First-principles data

SOGGA gives LaZrMn4 (F-43m, #216) (superlattice with a 1 + 1 repeat) a calculated energy band gap of 0.0 eV.